Computed values

Crystal; Symmetry; System; Functional; Remark; Formation energy per atom [eV per atom]; observed
ordered Ge0.75Sn0.25; R3m; -; PBEsol; doubtful: it includes the strain energy of another functional's geometry; 0.1; -
intermetallic Pd2AgRu; Fm-3m; -; PET-OMat-S (machine-learned potential); -; 0.3; -
ordered Ga1.5Al0.5NP; Cm; -; PBEsol; -; -0.3; -
ZrGe3O8; P2/c; P2/c-ordered, unlike-pair fraction 25%; SCAN; doubtful: it includes the strain energy of another functional's geometry; -2.2; -
YAl4N5 (yttrium aluminum nitride); Immm; -; LDA; doubtful: it includes the strain energy of another functional's geometry; -1.5; -
AgLi3Se2 (silver lithium selenide); R-3m; -; LAK; doubtful: it includes the strain energy of another functional's geometry; -0.9; -
NbSi6C7; R3m; -; PBE; -; -0.1; -
Ga4AlNP4; R3m; -; PET-OMat-S (machine-learned potential); -; -0.4; -
ordered Ga0.8Al0.2N; R3m; -; PBE+D3; doubtful: it includes the strain energy of another functional's geometry; -0.7; -
Zr3MoN4; P-6m2; -; r2SCAN; -; -1.5; -
ordered SrZr0.5Ti0.5O3; P4mm; -; PBE; doubtful: it includes the strain energy of another functional's geometry; -3.2; -
MgGeSb2; R3m; -; r2SCAN; -; 0.0; -
CoRu2O4 (cobalt ruthenium oxide); Fd-3m; -; RPBE; doubtful: it includes the strain energy of another functional's geometry; -0.4; -
ZrNbGe2 (zirconium niobium germanide); Immm; -; PBE; -; -0.4; -
SrCaHf2O6; P4/mmm; -; PBEsol; -; -3.4; -
CaCuZrO4; I4mm; -; PBEsol; -; -2.5; -
intermetallic Ac2ZnSn; Fm-3m; -; MACE-MPA-0 (machine-learned potential); -; -0.5; -
pyrochlore Pb2Nb2O7; -; -; PBE; -; -2.2; -
NaAl2NbO6; P4mm; -; r2SCAN; doubtful: it includes the strain energy of another functional's geometry; -2.6; -
CuZnS2 (copper zinc sulfide); C2/m; -; PBE+D3; doubtful: it includes the strain energy of another functional's geometry; -0.3; -
cadmium tin diphosphide; R3m; -; AM05; doubtful: it includes the strain energy of another functional's geometry; 0.0; CdSnP2 (I-42d): formation enthalpy = -89.8 kJ/mol
SrCaTa2O6; P4/mmm; -; SevenNet-0 (machine-learned potential); -; -2.8; -
ZnSc2GeO6; P-6m2; -; PBEsol; -; -2.5; -
ZrSnS4; P-3m1; -; LDA; doubtful: it includes the strain energy of another functional's geometry; -1.1; -